First-principles data

DD-PBE0 on HSE06 geometries predicts that manganese replacing aluminum in 2H-AlN (charge -1, spin 5/2, about C3v symmetry, nucleus: N with 3 Al at 1.84 to 1.85 Å and 1 Mn at 2.06 Å, 2.06 Å from the atom with the most spin, mean of 3 alike) has a ¹⁴N isotropic hyperfine coupling constant of 0.75 MHz, a ¹⁴N anisotropic hyperfine constant b (A∥ = a + 2b) of 0.23 MHz, a C$_{Q}$(¹⁴N) of 0.15 MHz and a Voronoi atomic spin population ρ of 0.071 electrons.
HSE06 predicts that hydrogen in an interstitial position next to oxygen replacing nitrogen in zinc-blende BN (charge +1, spin 1/2, about C3v symmetry, nucleus: N with 4 B at 1.51 to 1.57 Å, 2.05 Å from the atom with the most spin, mean of 3 alike) (remark: this charge is never the stable one) has a ¹⁴N isotropic hyperfine coupling constant of 2.44 MHz, a ¹⁴N anisotropic hyperfine constant b (A∥ = a + 2b) of 2.78 MHz, a C$_{Q}$(¹⁴N) of 0.62 MHz, an asymmetry parameter η of 0.20, a Voronoi atomic spin population ρ of 0.037 electrons and an atomic s spin population ρ$_{s}$ (PAW sphere) of 0.001 electrons.
r²SCAN on HSE06 geometries gives potassium replacing gallium in wurtzite GaN (charge +1, spin 3/2, about Cs symmetry, nucleus: N with 3 Ga at 1.94 to 1.96 Å and 1 K at 2.36 Å, with the most spin, mean of 3 alike) (remark: a state with opposed spins is lower; the ground state is unsure; in a test radical the isotropic part was over 25% off the all-electron value) a ¹⁴N isotropic hyperfine coupling constant of 17.8 MHz and a ¹⁴N anisotropic hyperfine constant b (A∥ = a + 2b) of 12.4 MHz.